Within BEEF-vdW, orthorhombic Co<sub>4</sub>Ir<sub>3</sub> (Imm2) (remark: not the ground state) is found to have a near-Fermi-level density of states (DOS, window half-width ≈ 0.2 eV) of 1.351 states/eV per atom, a near-E<sub>F</sub> spin polarization of -21.12 % and a highest spin moment of any atom of 1.710 Bohr magnetons.
Within HSEsol, orthorhombic Cu<sub>3</sub>Au<sub>4</sub> (Immm) is found to have a near-Fermi-level density of states (DOS, window half-width ≈ 0.2 eV) of 0.190 states/eV per atom.
Within MS-PBEl, orthorhombic Al<sub>2</sub>ZnW (Pmm2) is found to have a near-Fermi-level density of states (DOS, window half-width ≈ 0.2 eV) of 0.419 states/eV per atom, a Fermi-surface average of v<sub>F</sub> of 4.718 10⁵ m/s and a relative energy E<sub>rel</sub> (reference: I4/mmm structure) of 92.13 meV atom⁻¹.
Within r2SCAN-L, a 2D sheet of TaZrHfS<sub>6</sub> (+1.2% biaxial strain in its plane) is found to have a near-Fermi-level density of states (DOS, window half-width ≈ 0.2 eV) of 0.388 states/eV per atom, an elastic strain energy of 3.212 meV atom⁻¹ and an average in-plane stress σ<sub>2D</sub> (+ tensile, − compressive) of 1.211 N/m.